Relaxed structures from a DFT study of these cases:
- a Si dangling bond (backed by two Si and one O) with B in place of the Si near the interface of HfSiO4 on Si(001)
- a Si dangling bond (backed by two Si and one O) near the interface of HfSiO4 on Si(001)

They can include metastable forms and reference structures, such as a clean host or a free molecule. Learned potentials proposed many of the starting structures, and made any amorphous part.

A periodic cell (BH3Hf19O88Si122, charge -2), relaxed in r2SCAN:
233
Lattice="10.8885 0 0 0 10.8885 0 -1.2979 0.0441 32.6726" pbc="T T T"
O 3.536 6.79 0.041
O 9.232 1.45 0.14
O 1.253 3.905 0.33
Si 4.76 5.732 0.443
Si 0.26 5.226 0.539
Si 5.623 10.239 0.474
Si 8.086 2.509 0.646
Si 10.343 0.381 0.704
Si 7.42 8.64 0.658
Si 2.543 7.919 0.753
B 2.024 3.13 1.136
Si 6.466 1.242 1.783
Si 3.729 4.036 1.829
Si 9.306 4.184 1.76
Si 6.405 6.849 1.805
Si 1.123 1.491 1.949
Si 3.838 9.524 1.872
Si 9.179 9.595 1.912
Si 1.09 6.755 2.108
Si 5.144 2.684 3.138
Si 7.862 5.494 3.107
Si 2.451 0.028 3.205
Si 7.834 0.031 3.305
Si 10.581 2.826 3.28
Si 5.109 8.139 3.301
Si 10.533 8.197 3.254
Si 2.5 5.407 3.378
Si 6.528 4.081 4.497
Si 3.792 1.381 4.587
Si 9.217 1.425 4.617
Si 9.17 6.823 4.585
Si 6.481 9.53 4.642
Si 1.072 9.555 4.572
Si 1.061 4.099 4.689
Si 3.806 6.813 4.711
Si 10.601 0.04 5.931
Si 7.862 2.775 5.949
Si 5.126 0.026 5.968
Si 2.432 2.707 5.983
Si 5.203 5.427 5.954
Si 10.557 5.492 5.962
Si 2.405 8.2 5.977
Si 7.85 8.17 5.981
Si 1.063 1.363 7.349
Si 6.506 1.395 7.305
Si 3.806 4.092 7.309
Si 9.219 4.121 7.338
Si 1.035 6.843 7.323
Si 3.77 9.559 7.348
Si 9.239 9.556 7.294
Si 6.515 6.8 7.36
Si 7.871 0.022 8.638
Si 2.429 5.474 8.63
Si 2.42 0.02 8.714
Si -0.303 2.747 8.678
Si 5.16 2.749 8.666
Si 7.881 5.464 8.721
Si -0.306 8.207 8.668
Si 5.135 8.179 8.687
Si 3.815 1.401 10.034
Si 9.202 1.377 10.025
Si 1.091 4.121 10.017
Si 3.756 6.818 10.042
Si 6.529 9.55 10.031
Si 6.5 4.095 10.067
Si 9.241 6.858 10.052
Si 1.053 9.529 10.06
Si 5.175 0.038 11.371
Si 7.84 2.705 11.407
Si 2.481 2.785 11.365
Si -0.264 5.494 11.357
Si 5.132 5.479 11.393
Si 2.411 8.168 11.418
Si 7.873 8.196 11.411
Si -0.329 10.901 11.361
Si 1.094 1.384 12.615
Si 9.238 4.122 12.651
Si 3.819 9.562 12.709
Si 6.48 1.357 12.837
Si 3.82 4.125 12.811
Si 1.058 6.81 12.816
Si 6.484 6.838 12.76
Si 9.22 9.567 12.791
Si -0.236 2.763 13.893
Si 2.431 0.051 13.969
Si 7.849 5.408 14.01
Si -0.33 8.186 14.144
Si 5.163 8.258 14.11
Si 5.145 2.749 14.213
Si 2.463 5.482 14.174
Si 7.843 10.871 14.196
Si 9.317 1.464 15.274
Si 1.051 4.037 15.385
Si 9.079 6.827 15.408
Si 1.146 9.587 15.383
Si 3.652 1.383 15.48
Si 6.606 4.077 15.543
Si 3.854 6.885 15.516
Si 6.515 9.49 15.668
Si -0.505 5.298 16.535
Si -0.125 0.221 16.586
Si 5.622 5.879 16.668
Si 2.011 2.457 16.848
Si 8.353 2.981 16.759
Si 7.314 7.54 16.85
Si 2.733 8.534 16.77
Si 4.891 10.797 16.789
O 9.363 4.206 17.235
O 0.896 1.295 17.4
O 3.834 9.651 17.528
H 9.981 10.357 17.601
O 0.311 6.163 17.658
O 5.351 0.822 18.091
O 8.189 2.076 18.093
H 5.236 5.518 18.056
O 2.388 3 18.34
O 2.082 8.195 18.253
O 7.623 7.539 18.484
Hf 0.58 7.166 19.266
O 3.148 0.648 19.61
Si 4.78 1.004 19.583
O -0.327 0.464 19.826
O 9.913 8.564 19.759
Hf 3.191 9.41 19.794
Hf 8.829 1.746 19.924
Hf 1.506 2.092 19.903
O 9.801 5.892 20
O -0.131 3.262 20.125
O 4.146 7.736 20.084
O 5.085 2.447 20.224
O 7.513 0.4 20.294
O 4.317 5.049 20.253
O 1.93 6.261 20.316
Hf 8.237 7.299 20.327
O 1.276 9.247 20.298
O 8.313 3.65 20.467
Si -0.228 9.852 20.48
O 5.204 10.542 20.451
Si 9.712 4.396 20.71
Si 3.5 6.377 20.724
Si 4.219 3.613 20.993
O 2.682 3.154 21.057
O 7.594 8.993 21.255
Si 6.619 10.37 21.417
O 7.036 6.235 21.65
O 1.376 0.954 21.87
O 3.17 9.759 22.032
O -0.62 9.903 22.048
O 9.329 1.668 22.109
O 9.974 4.739 22.286
O 3.61 6.584 22.308
O 9.284 7.367 22.351
O 4.882 3.879 22.49
O 6.91 0.563 22.646
O 5.737 9.25 22.595
Si 2.661 0.294 22.682
O 3.831 1.35 22.918
Si 8.011 1.666 23.116
Si 9.654 6.037 23.214
Hf 7.339 8.01 23.175
Hf -0.184 0.399 23.287
Hf 6.532 5.054 23.304
Hf 4.116 8.214 23.299
O 7.294 3.092 23.374
O 5.729 6.97 23.885
O 8.243 5.875 24.042
O 2.08 7.992 24.022
O 1.848 10.892 24.074
Hf 4.607 2.661 24.187
O 0.031 6.193 24.189
O 8.894 0.994 24.353
O 7.853 9.126 24.661
Si 1.334 6.823 24.886
O -0.233 10.028 24.945
O 5.676 1.263 25.036
O 5.628 4.384 25.168
O 2.424 5.662 25.222
O 3.978 9.226 25.166
O 3.038 3.117 25.307
Hf 1.748 9.447 25.703
Hf 8.869 10.318 25.791
Si 2.537 4.375 26.201
O 0.957 7.697 26.198
Si 5.91 1.08 26.602
Si 4.524 9.266 26.699
O 7.448 0.659 26.945
O 1.081 4.236 26.932
O -1.042 1.173 26.979
O 5.674 8.179 27.052
O 1.279 10.729 27.142
O 5.036 10.734 27.134
Hf 5.718 4.415 27.208
O 5.621 2.484 27.306
O 3.594 4.603 27.44
O 9.028 9.171 27.402
O 3.163 9.071 27.534
O 7.64 4.696 27.733
Si 0.246 0.784 27.827
O 1.111 2.025 28.486
O 5.217 6.136 28.615
Si 5.845 7.637 28.599
Hf 8.441 1.072 28.696
Hf 0.607 4.115 28.787
O 9.581 3.198 28.902
Si 8.529 8.868 28.903
Si 8.655 4.588 28.991
O 7.433 7.655 28.959
O -0.918 5.604 29.064
O -0.531 0.234 29.175
O 3.425 0.834 29.184
O 5.255 3.804 29.543
O 7.878 10.238 29.468
O 1.639 5.757 29.607
O 4.973 8.544 29.589
Si 2.237 1.728 29.73
Hf 3.691 5.053 29.705
Hf 3.412 9.75 29.688
O 7.179 2.062 29.766
O -1.052 8.478 29.838
O 2.394 3.353 29.949
O 1.655 8.858 29.969
O 7.724 4.539 30.328
Si 6.551 3.384 30.429
Hf 0.209 7.017 30.457
Hf 0.217 10.149 30.821
O 1.452 0.865 30.852
O 3.962 5.403 31.584
O 3.849 10.246 31.579
O -0.844 5.973 31.737
O 6.103 3.178 31.955
H 6.549 8.295 31.955
O -1.143 10.75 32.03
O 0.386 8.426 32.08

A periodic cell (BH3Hf19O88Si122, charge -1, net moment 1 μB), relaxed in r2SCAN:
233
Lattice="10.8885 0 0 0 10.8885 0 -1.2979 0.0441 32.6726" pbc="T T T"
O 9.229 1.449 0.136
O 3.549 6.796 0.051
O 1.25 3.908 0.321
Si 4.768 5.733 0.431
Si 0.258 5.232 0.52
Si 5.621 10.24 0.457
Si 8.083 2.511 0.633
Si 7.422 8.642 0.638
Si 10.34 0.378 0.691
Si 2.544 7.924 0.739
B 2.023 3.132 1.119
Si 9.308 4.184 1.745
Si 6.466 1.242 1.77
Si 3.732 4.038 1.816
Si 6.415 6.85 1.791
Si 1.124 1.49 1.934
Si 3.839 9.528 1.861
Si 9.179 9.59 1.897
Si 1.093 6.756 2.092
Si 5.145 2.684 3.127
Si 7.866 5.492 3.097
Si 2.452 0.029 3.196
Si 10.536 8.194 3.243
Si 7.835 0.03 3.291
Si 10.586 2.826 3.267
Si 5.113 8.141 3.287
Si 2.499 5.405 3.367
Si 6.529 4.082 4.484
Si 3.793 1.381 4.576
Si 9.22 1.423 4.599
Si 9.172 6.821 4.573
Si 6.483 9.53 4.629
Si 1.074 9.553 4.559
Si 1.062 4.098 4.679
Si 3.809 6.812 4.693
Si 10.603 0.038 5.922
Si 7.862 2.773 5.937
Si 5.205 5.425 5.944
Si 5.129 0.023 5.961
Si 2.431 2.709 5.977
Si 10.56 5.488 5.956
Si 2.408 8.2 5.967
Si 7.85 8.17 5.973
Si 1.063 1.361 7.341
Si 6.509 1.393 7.295
Si 3.808 4.091 7.301
Si 9.22 4.116 7.33
Si 1.04 6.841 7.313
Si 3.773 9.556 7.34
Si 9.241 9.554 7.285
Si 6.517 6.798 7.351
Si 7.872 0.019 8.635
Si 2.43 5.47 8.628
Si 2.42 0.015 8.71
Si -0.301 2.744 8.676
Si 5.163 2.747 8.661
Si 7.88 5.459 8.717
Si -0.303 8.204 8.662
Si 5.138 8.177 8.684
Si 3.817 1.398 10.027
Si 9.204 1.373 10.021
Si 1.092 4.116 10.013
Si 3.759 6.815 10.038
Si 9.243 6.853 10.044
Si 6.53 9.548 10.027
Si 6.5 4.091 10.063
Si 1.054 9.526 10.056
Si 5.175 0.035 11.371
Si 7.84 2.701 11.408
Si 2.483 2.781 11.366
Si -0.262 5.49 11.357
Si 5.132 5.473 11.394
Si 2.411 8.165 11.419
Si 7.876 8.192 11.41
Si -0.328 10.896 11.363
Si 1.095 1.38 12.617
Si 9.238 4.118 12.65
Si 3.821 9.558 12.709
Si 6.479 1.354 12.836
Si 3.82 4.122 12.812
Si 1.059 6.806 12.815
Si 6.485 6.833 12.757
Si 9.221 9.562 12.79
Si -0.236 2.759 13.901
Si 2.432 0.044 13.981
Si 7.847 5.403 14.019
Si -0.33 8.179 14.148
Si 5.163 8.251 14.119
Si 5.145 2.747 14.22
Si 2.462 5.478 14.182
Si 7.842 10.867 14.198
Si 9.315 1.458 15.277
Si 1.049 4.035 15.395
Si 9.079 6.824 15.415
Si 1.144 9.574 15.388
Si 3.657 1.38 15.487
Si 3.852 6.879 15.527
Si 6.6 4.075 15.554
Si 6.514 9.491 15.673
Si -0.132 0.208 16.591
Si -0.505 5.3 16.555
Si 5.618 5.877 16.686
Si 8.353 2.973 16.772
Si 2.731 8.531 16.793
Si 4.891 10.794 16.804
Si 2.009 2.449 16.862
Si 7.315 7.541 16.867
O 9.359 4.205 17.238
O 0.895 1.283 17.382
O 3.837 9.648 17.526
H 9.974 10.353 17.609
O 0.312 6.171 17.664
O 5.351 0.822 18.098
O 8.196 2.061 18.095
H 5.238 5.515 18.075
O 2.378 2.992 18.35
O 2.074 8.202 18.267
O 7.624 7.537 18.491
Hf 0.577 7.166 19.287
O 3.147 0.648 19.614
Si 4.78 1.004 19.593
O -0.324 0.459 19.831
O 9.911 8.564 19.767
Hf 3.19 9.414 19.838
Hf 8.83 1.737 19.938
Hf 1.508 2.097 19.938
O 9.802 5.889 20.006
O -0.128 3.262 20.136
O 4.149 7.735 20.082
O 5.086 2.449 20.227
O 7.51 0.396 20.298
O 4.324 5.05 20.255
O 1.935 6.258 20.319
Hf 8.236 7.296 20.345
O 1.271 9.234 20.319
O 8.313 3.645 20.462
Si -0.231 9.849 20.494
O 5.201 10.541 20.46
Si 9.709 4.393 20.718
Si 3.506 6.376 20.729
Si 4.228 3.617 21.001
O 2.689 3.162 21.071
O 7.595 8.992 21.264
Si 6.618 10.368 21.428
O 7.037 6.232 21.655
O 1.38 0.954 21.876
O 3.169 9.76 22.039
O 9.328 1.667 22.11
O -0.625 9.906 22.06
O 9.964 4.736 22.294
O 3.613 6.586 22.311
O 9.287 7.365 22.351
O 4.89 3.88 22.496
O 5.736 9.248 22.602
Si 2.663 0.296 22.693
O 6.911 0.565 22.652
O 3.835 1.351 22.917
Si 8.013 1.667 23.121
Si 9.656 6.037 23.22
Hf 7.342 8.008 23.188
Hf -0.184 0.401 23.299
Hf 6.538 5.05 23.316
Hf 4.122 8.208 23.314
O 7.303 3.096 23.378
O 5.731 6.97 23.896
O 8.243 5.887 24.05
O 2.083 7.995 24.027
O 1.848 10.896 24.082
Hf 4.603 2.663 24.193
O 0.035 6.193 24.189
O 8.899 0.998 24.356
O 7.849 9.134 24.664
Si 1.337 6.824 24.889
O 5.672 1.266 25.039
O -0.233 10.029 24.952
O 5.626 4.383 25.168
O 2.43 5.665 25.222
O 3.978 9.233 25.17
O 3.033 3.116 25.311
Hf 1.745 9.447 25.709
Hf 8.866 10.323 25.797
Si 2.534 4.377 26.201
O 0.958 7.695 26.201
Si 5.907 1.084 26.606
Si 4.527 9.272 26.701
O 7.445 0.663 26.944
O 1.075 4.242 26.927
O -1.044 1.177 26.976
O 5.678 8.185 27.054
O 5.034 10.739 27.141
Hf 5.717 4.419 27.208
O 1.276 10.724 27.153
O 5.622 2.49 27.309
O 3.59 4.602 27.443
O 9.022 9.174 27.404
O 3.165 9.071 27.537
O 7.636 4.707 27.732
Si 0.243 0.789 27.825
O 1.108 2.031 28.483
O 5.212 6.142 28.613
Si 5.842 7.643 28.601
Hf 8.436 1.08 28.694
Hf 0.604 4.119 28.78
O 9.578 3.21 28.899
Si 8.519 8.876 28.904
Si 8.652 4.599 28.988
O 7.428 7.659 28.966
O -0.921 5.616 29.059
O -0.537 0.244 29.175
O 3.422 0.84 29.183
O 5.253 3.811 29.539
O 7.871 10.247 29.468
O 1.637 5.764 29.6
O 4.968 8.549 29.591
Si 2.234 1.734 29.726
Hf 3.687 5.058 29.693
Hf 3.405 9.752 29.67
O 7.18 2.07 29.77
O -1.059 8.489 29.836
O 2.388 3.359 29.948
O 1.647 8.86 29.957
O 7.723 4.549 30.327
Si 6.55 3.394 30.423
Hf 0.202 7.023 30.432
O 1.448 0.87 30.85
Hf 0.217 10.154 30.808
O 3.965 5.404 31.578
O 3.84 10.247 31.571
O -0.846 5.981 31.726
H 6.552 8.295 31.937
O 6.101 3.188 31.952
O -1.144 10.743 32.027
O 0.391 8.426 32.07

A periodic cell (BH3Hf19O88Si122, charge +1, net moment 1 μB), relaxed in r2SCAN:
233
Lattice="10.8885 0 0 0 10.8885 0 -1.2979 0.0441 32.6726" pbc="T T T"
O 9.219 1.447 0.131
O 3.555 6.795 0.062
O 1.24 3.905 0.313
Si 4.772 5.73 0.412
Si 5.616 10.234 0.436
Si 0.253 5.233 0.495
Si 8.073 2.512 0.615
Si 7.419 8.636 0.611
Si 10.329 0.373 0.671
Si 2.54 7.923 0.721
B 2.017 3.129 1.1
Si 6.458 1.236 1.748
Si 9.303 4.182 1.722
Si 3.73 4.034 1.791
Si 6.415 6.848 1.77
Si 3.835 9.524 1.845
Si 1.115 1.485 1.912
Si 9.169 9.584 1.876
Si 1.087 6.752 2.073
Si 5.138 2.678 3.104
Si 7.862 5.489 3.074
Si 2.445 0.024 3.174
Si 10.578 2.822 3.243
Si 10.529 8.189 3.22
Si 7.826 0.024 3.269
Si 2.493 5.396 3.341
Si 5.109 8.137 3.264
Si 3.784 1.377 4.549
Si 6.523 4.078 4.454
Si 9.166 6.816 4.548
Si 1.065 9.549 4.531
Si 9.212 1.417 4.569
Si 6.476 9.525 4.603
Si 1.054 4.092 4.651
Si 3.802 6.806 4.661
Si 5.12 0.018 5.941
Si 10.594 0.032 5.9
Si 7.852 2.768 5.915
Si 5.197 5.419 5.922
Si 10.553 5.483 5.937
Si 2.401 8.194 5.943
Si 2.422 2.705 5.957
Si 7.841 8.166 5.952
Si 1.054 1.355 7.313
Si 6.5 1.387 7.269
Si 3.8 4.087 7.274
Si 9.212 4.109 7.303
Si 1.034 6.837 7.286
Si 6.508 6.792 7.323
Si 3.765 9.549 7.312
Si 9.232 9.549 7.259
Si 7.863 0.013 8.623
Si 5.152 2.741 8.65
Si 2.423 5.466 8.618
Si -0.31 2.736 8.665
Si 7.87 5.451 8.704
Si -0.311 8.198 8.65
Si 5.13 8.172 8.673
Si 2.41 10.897 8.697
Si 3.804 1.39 10.008
Si 9.195 1.366 10.005
Si 1.084 4.11 9.993
Si 6.489 4.085 10.045
Si 3.752 6.811 10.021
Si 9.233 6.845 10.024
Si 1.045 9.52 10.038
Si 6.519 9.543 10.008
Si 5.163 0.029 11.374
Si 7.83 2.694 11.408
Si 2.472 2.777 11.371
Si -0.271 5.482 11.358
Si 5.121 5.465 11.397
Si 2.403 8.162 11.422
Si 7.865 8.184 11.408
Si -0.339 10.888 11.367
Si 1.085 1.372 12.614
Si 9.228 4.112 12.644
Si 6.473 6.828 12.75
Si 3.813 9.55 12.707
Si 6.467 1.349 12.829
Si 3.811 4.115 12.811
Si 1.052 6.797 12.807
Si 9.21 9.549 12.783
Si -0.251 2.752 13.931
Si 2.422 0.039 14.006
Si 7.839 5.396 14.042
Si 5.149 8.239 14.144
Si 5.136 2.742 14.234
Si 2.453 5.473 14.201
Si -0.339 8.166 14.156
Si 7.826 10.856 14.201
Si 9.292 1.436 15.281
Si 1.044 4.032 15.407
Si 9.071 6.821 15.423
Si 1.13 9.553 15.389
Si 3.653 1.382 15.496
Si 6.587 4.07 15.569
Si 3.837 6.867 15.551
Si 6.508 9.489 15.678
Si -0.158 0.178 16.596
Si -0.507 5.303 16.592
Si 5.604 5.865 16.719
Si 8.347 2.955 16.803
Si 2.715 8.53 16.832
Si 4.882 10.791 16.828
Si 1.989 2.434 16.894
Si 7.308 7.535 16.901
O 9.352 4.195 17.233
O 0.878 1.259 17.33
O 3.831 9.643 17.501
H 9.958 10.325 17.622
O 0.308 6.186 17.672
O 5.344 0.813 18.113
O 8.201 2.034 18.105
H 5.227 5.5 18.106
O 2.041 8.223 18.284
O 2.346 2.967 18.372
O 7.62 7.535 18.505
Hf 0.568 7.168 19.327
O 3.14 0.643 19.622
Si 4.773 1 19.615
O -0.321 0.45 19.844
O 9.899 8.566 19.78
Hf 3.182 9.424 19.939
Hf 8.83 1.719 19.976
Hf 1.511 2.107 20.021
O 9.801 5.886 20.012
O 4.147 7.736 20.052
O 5.081 2.45 20.229
O -0.123 3.265 20.16
O 7.495 0.39 20.312
O 4.336 5.05 20.253
O 1.945 6.254 20.318
Hf 8.228 7.29 20.385
O 1.254 9.203 20.365
O 8.313 3.638 20.45
Si -0.244 9.842 20.523
O 5.189 10.54 20.484
Si 9.701 4.391 20.733
Si 3.519 6.379 20.724
Si 4.247 3.627 21.019
O 2.702 3.184 21.105
O 7.589 8.991 21.284
Si 6.611 10.364 21.458
O 7.035 6.229 21.666
O 1.386 0.952 21.895
O 9.323 1.664 22.115
O 3.163 9.762 22.065
O -0.639 9.912 22.084
O 9.945 4.734 22.306
O 3.63 6.601 22.301
O 9.288 7.363 22.351
O 4.907 3.882 22.508
O 5.729 9.247 22.62
Si 2.666 0.301 22.728
O 6.908 0.571 22.668
O 3.841 1.353 22.919
Si 8.015 1.669 23.138
Si 9.657 6.041 23.232
Hf 7.345 8.007 23.215
Hf -0.187 0.397 23.335
Hf 6.546 5.04 23.347
O 7.324 3.106 23.391
Hf 4.136 8.192 23.356
O 5.733 6.968 23.924
O 2.094 7.993 24.042
O 8.244 5.911 24.064
O 1.846 10.904 24.108
Hf 4.593 2.666 24.214
O 0.044 6.196 24.186
O 8.906 1.001 24.366
O 7.841 9.149 24.673
Si 1.342 6.82 24.898
O 5.662 1.267 25.048
O -0.236 10.024 24.969
O 5.622 4.38 25.171
O 2.435 5.66 25.223
O 3.979 9.247 25.183
O 3.022 3.108 25.322
Hf 1.746 9.439 25.734
Hf 8.862 10.325 25.818
Si 2.525 4.375 26.207
O 0.96 7.687 26.213
Si 5.901 1.088 26.616
Si 4.532 9.28 26.711
O 7.44 0.667 26.948
O 1.063 4.245 26.925
O -1.049 1.177 26.978
O 5.681 8.192 27.062
Hf 5.713 4.424 27.22
O 1.264 10.707 27.181
O 5.029 10.746 27.16
O 5.619 2.496 27.314
O 3.58 4.6 27.449
O 9.009 9.168 27.412
O 3.165 9.069 27.54
O 7.629 4.716 27.737
Si 0.234 0.791 27.831
O 1.104 2.033 28.482
O 5.201 6.147 28.612
Si 5.835 7.645 28.609
Hf 8.425 1.089 28.699
Hf 0.596 4.118 28.777
O 9.57 3.218 28.903
Si 8.502 8.882 28.912
Si 8.646 4.608 28.991
O 7.418 7.662 28.986
O -0.927 5.626 29.059
O -0.551 0.257 29.182
O 3.418 0.841 29.186
O 5.248 3.819 29.533
O 7.858 10.256 29.472
O 1.631 5.768 29.594
O 4.955 8.55 29.598
Si 2.23 1.737 29.726
Hf 3.675 5.061 29.678
Hf 3.392 9.751 29.65
O 7.172 2.076 29.782
O -1.069 8.5 29.838
O 1.631 8.855 29.947
O 2.381 3.363 29.95
O 7.717 4.558 30.333
Si 6.542 3.404 30.418
Hf 0.192 7.028 30.402
O 1.442 0.87 30.85
Hf 0.213 10.155 30.794
O 3.969 5.404 31.57
O 3.822 10.245 31.565
O -0.852 5.986 31.715
O 6.086 3.199 31.95
H 6.556 8.283 31.917
O -1.153 10.728 32.022
O 0.389 8.424 32.063

A periodic cell (BH3Hf19O88Si122, charge +2), relaxed in r2SCAN:
233
Lattice="10.8885 0 0 0 10.8885 0 -1.2979 0.0441 32.6726" pbc="T T T"
O 9.21 1.457 0.136
O 3.551 6.804 0.073
O 1.228 3.917 0.32
Si 4.768 5.736 0.403
Si 5.606 10.239 0.428
Si 0.243 5.25 0.485
Si 8.064 2.524 0.61
Si 7.412 8.644 0.601
Si 10.321 0.381 0.667
Si 2.53 7.932 0.714
B 2.004 3.141 1.101
Si 6.448 1.246 1.741
Si 9.295 4.195 1.72
Si 3.723 4.044 1.787
Si 6.408 6.859 1.764
Si 3.824 9.533 1.842
Si 1.102 1.494 1.913
Si 9.157 9.593 1.872
Si 1.078 6.765 2.072
Si 5.129 2.687 3.099
Si 7.852 5.502 3.071
Si 2.435 0.033 3.17
Si 10.567 2.836 3.241
Si 10.517 8.2 3.217
Si 7.812 0.037 3.263
Si 2.48 5.403 3.335
Si 5.098 8.147 3.259
Si 6.519 4.082 4.446
Si 3.781 1.381 4.541
Si 9.162 6.82 4.544
Si 1.059 9.552 4.525
Si 9.207 1.42 4.56
Si 1.05 4.096 4.649
Si 6.473 9.526 4.594
Si 3.8 6.807 4.654
Si 5.114 0.024 5.936
Si 10.586 0.036 5.898
Si 7.846 2.775 5.911
Si 5.192 5.423 5.92
Si 10.546 5.488 5.936
Si 2.393 8.198 5.937
Si 2.417 2.709 5.954
Si 7.835 8.172 5.951
Si 1.056 1.35 7.305
Si 6.504 1.382 7.259
Si 3.804 4.082 7.268
Si 9.214 4.104 7.297
Si 1.037 6.833 7.28
Si 6.511 6.788 7.317
Si 3.769 9.542 7.299
Si 9.235 9.545 7.254
Si 7.862 0.011 8.622
Si 5.151 2.738 8.648
Si 2.423 5.464 8.616
Si -0.312 8.197 8.649
Si -0.31 2.734 8.663
Si 7.868 5.45 8.703
Si 5.129 8.17 8.669
Si 2.409 10.894 8.693
Si 3.811 1.375 10
Si 9.203 1.356 9.998
Si 1.092 4.099 9.985
Si 6.497 4.073 10.039
Si 3.761 6.802 10.013
Si 9.242 6.835 10.017
Si 1.056 9.509 10.031
Si 6.525 9.533 10.001
Si 5.166 0.019 11.375
Si 7.837 2.686 11.408
Si 2.474 2.769 11.371
Si -0.265 5.474 11.357
Si 5.126 5.456 11.396
Si 2.41 8.154 11.422
Si 7.869 8.175 11.406
Si -0.333 10.879 11.366
Si 1.095 1.357 12.609
Si 9.237 4.101 12.638
Si 6.48 6.817 12.744
Si 3.823 9.536 12.706
Si 6.476 1.336 12.822
Si 3.821 4.103 12.805
Si 1.064 6.783 12.801
Si 9.218 9.534 12.775
Si -0.246 2.742 13.938
Si 2.429 0.029 14.013
Si 7.848 5.386 14.045
Si 5.145 2.732 14.233
Si 2.463 5.463 14.203
Si -0.329 8.152 14.152
Si 5.156 8.225 14.15
Si 7.831 10.841 14.198
Si 9.296 1.417 15.274
Si 1.056 4.02 15.402
Si 9.08 6.813 15.418
Si 1.134 9.537 15.381
Si 3.664 1.377 15.491
Si 6.595 4.06 15.565
Si 3.843 6.854 15.555
Si 6.518 9.477 15.672
Si -0.158 0.158 16.594
Si -0.495 5.295 16.602
Si 5.609 5.848 16.726
Si 8.357 2.939 16.809
Si 2.716 8.523 16.841
Si 4.89 10.784 16.832
Si 1.991 2.422 16.902
Si 7.316 7.521 16.91
O 9.363 4.181 17.221
O 0.882 1.242 17.301
O 3.837 9.636 17.476
H 9.964 10.307 17.624
O 0.316 6.182 17.67
O 5.349 0.801 18.115
O 8.212 2.016 18.102
H 5.231 5.474 18.11
O 2.032 8.226 18.283
O 2.341 2.953 18.376
O 7.629 7.528 18.505
Hf 0.572 7.168 19.337
O 3.142 0.637 19.619
Si 4.776 0.996 19.619
O -0.316 0.444 19.845
O 9.901 8.565 19.782
Hf 8.835 1.71 19.988
Hf 1.517 2.107 20.05
O 9.807 5.882 20.011
O 4.15 7.736 20.034
Hf 3.186 9.428 19.988
O 5.083 2.45 20.223
O -0.115 3.264 20.167
O 4.346 5.05 20.249
O 7.492 0.388 20.316
O 1.954 6.252 20.314
O 8.319 3.633 20.44
Hf 8.231 7.286 20.398
O 1.254 9.19 20.379
Si -0.243 9.838 20.531
O 5.188 10.539 20.493
Si 9.704 4.388 20.734
Si 3.53 6.381 20.719
Si 4.259 3.629 21.021
O 2.712 3.191 21.113
O 7.591 8.989 21.29
Si 6.612 10.361 21.468
O 7.038 6.226 21.669
O 1.392 0.95 21.901
O 9.324 1.661 22.115
O 3.164 9.764 22.082
O -0.639 9.913 22.09
O 9.941 4.731 22.307
O 3.641 6.612 22.293
O 9.294 7.361 22.347
O 4.917 3.883 22.509
O 5.729 9.244 22.627
Si 2.669 0.306 22.746
O 6.91 0.571 22.674
O 3.845 1.356 22.92
Si 8.018 1.669 23.143
Si 9.663 6.04 23.234
Hf 7.351 8.005 23.225
Hf -0.187 0.394 23.346
O 7.336 3.109 23.392
Hf 6.554 5.036 23.356
Hf 4.146 8.185 23.377
O 5.739 6.966 23.935
O 2.1 7.995 24.048
O 8.25 5.919 24.067
O 1.845 10.912 24.121
Hf 4.589 2.672 24.219
O 0.052 6.196 24.182
O 8.911 1.002 24.369
O 7.841 9.155 24.674
Si 1.347 6.821 24.9
O -0.236 10.022 24.975
O 5.657 1.274 25.051
O 5.621 4.381 25.171
O 2.441 5.661 25.222
O 3.979 9.257 25.191
O 3.017 3.108 25.326
Hf 1.744 9.439 25.743
Hf 8.86 10.327 25.825
Si 2.522 4.377 26.208
O 0.961 7.684 26.216
Si 5.898 1.096 26.619
Si 4.533 9.291 26.717
O 7.436 0.669 26.948
O 1.058 4.253 26.921
O -1.054 1.182 26.977
O 5.682 8.206 27.07
Hf 5.712 4.433 27.22
O 1.254 10.7 27.195
O 5.02 10.759 27.168
O 5.626 2.505 27.319
O 9 9.17 27.416
O 3.576 4.601 27.452
O 3.165 9.073 27.545
O 7.624 4.731 27.738
Si 0.228 0.797 27.832
O 1.1 2.039 28.48
O 5.193 6.156 28.61
Si 5.829 7.654 28.616
Hf 8.417 1.1 28.698
Hf 0.591 4.125 28.773
O 9.565 3.231 28.9
Si 8.491 8.892 28.916
Si 8.642 4.622 28.991
O 7.409 7.67 28.999
O -0.93 5.639 29.059
O -0.562 0.272 29.186
O 3.411 0.846 29.191
O 5.244 3.828 29.533
O 7.849 10.268 29.474
O 1.627 5.777 29.59
O 4.945 8.555 29.606
Hf 3.38 9.754 29.641
Si 2.223 1.744 29.726
Hf 3.669 5.068 29.669
O 7.171 2.085 29.792
O -1.078 8.513 29.841
O 1.618 8.857 29.944
O 2.374 3.37 29.951
O 7.714 4.57 30.334
Si 6.539 3.417 30.417
Hf 0.186 7.039 30.385
Hf 0.205 10.163 30.788
O 1.434 0.878 30.85
O 3.964 5.412 31.567
O 3.806 10.249 31.566
O -0.857 6 31.712
H 6.555 8.289 31.91
O 6.08 3.217 31.951
O -1.159 10.731 32.026
O 0.382 8.432 32.062
